Computed values

Compound; System; Method; Remark; Result
H-covered Ir(111) at a coverage of 1.3 H atoms/nm², starting from the clean surface; reaction 1/2 H2(g) → H(surface), 0.76 nm² cell; r2SCAN+rVV10; this method missed its lab check; mean reaction energy (from zero up to this coverage) -0.62 eV
F-covered Ru(0001) at a coverage of 7.9 F atoms/nm², starting from the clean surface; reaction F(g) → F(surface), 0.76 nm² cell; rev-vdW-DF2//r2SCAN+rVV10; r2SCAN+rVV10 missed its lab check; mean reaction energy (from zero up to this coverage) -4.21 eV
initially bare TiN(100), after replacing 8.4 N per nm² by 3 F each; reaction N(surface) + 3/2 F2(g) → 3 F(surface) + 1/2 N2(g), 0.71 nm² cell; r2SCAN+rVV10; "not checked against measurements; a rebuilt layer, which a real surface needn't reach"; mean reaction energy (from zero up to this coverage) -10.85 eV
O-covered Al(100) at a coverage of 12.6 O atoms/nm², starting from the clean surface; reaction O(g) → O(surface), 1.27 nm² cell; RPBE//r2SCAN+rVV10; "r2SCAN+rVV10 missed its lab check; a rebuilt layer, which a real surface needn't reach"; mean reaction energy (from zero up to this coverage) -7.18 eV
Cl-covered Ni(111) at a coverage of 19.2 Cl atoms/nm², starting from the clean surface; reaction Cl(g) → Cl(surface), 0.62 nm² cell; RPBE//r2SCAN+rVV10; "r2SCAN+rVV10 missed its lab check; a lower structure may exist; a rebuilt layer, which a real surface needn't reach; its electronic state is in doubt"; mean reaction energy (from zero up to this coverage) -2.11 eV
GaN(0001) with every outermost Ga singly capped (OH:H2O = 3:1), following OH → Cl ligand exchange at 8.6 nm⁻²; reaction OH(surface) + HCl(g) → Cl(surface) + H2O(g), 1.05 nm² cell; rev-vdW-DF2//r2SCAN+rVV10; "not checked against measurements; a rebuilt layer, which a real surface needn't reach; the polar slab has an unscreened field; the starting surface has a lower form"; "mean reaction energy (from zero up to this coverage) -0.25 eV; mean reaction energy (from 5.7 per nm² up to this coverage) 0.10 eV"
initially bare α-Al2O3(0001) with 2.9 × 10¹⁴ O atoms/cm² each replaced by 2 Br; reaction O(surface) + 2 HBr(g) → 2 Br(surface) + H2O(g), 1.37 nm² cell; RPBE//r2SCAN+rVV10; "not checked against measurements; a rebuilt layer, which a real surface needn't reach"; "mean reaction energy (from zero up to this coverage) -1.54 eV; mean reaction energy (from 0.7 per nm² up to this coverage) -1.41 eV"
H-covered Mo(110) at a coverage of 10.7 H atoms/nm², starting from the clean surface; reaction H(g) → H(surface), 0.84 nm² cell; rev-vdW-DF2//r2SCAN+rVV10; r2SCAN+rVV10 missed its lab check; mean reaction energy (from zero up to this coverage) -3.14 eV